Calculated properties

- akimotoite (MgSiO3) in R-3, +1.5% biaxial strain in the (11-20) plane: TASK onset of strong absorption (10 per μm) 9.336 eV, reflectance at 589 nm 5.425 %, refractive index at 589 nm 1.607, extinction coefficient at 589 nm 0.000, refractive index at 193 nm 1.704, extinction coefficient at 193 nm 0.000; vs experiment: unstrained MgSiO3 (clinoenstatite): refractive index = 1.66 (at 589 nm, single value)
- Sn in Cmcm, -1.5% biaxial strain in the (001) plane: r2SCAN longest distance from Sn to its first shell of neighbours 2.876 Å, strain normal to the (001) plane 0.986 %
- lanthanum lutetium scandium oxide La<sub>3</sub>LuSc<sub>2</sub>O<sub>9</sub> in P3m1, No. 156, -1% biaxial strain in the (0001) plane: B3PW91 calculated band gap 4.81 eV
- CuPO<sub>3</sub> in P4<sub>2</sub>/mnm, No. 136: SCAN0 calculated smallest direct gap 3.280 eV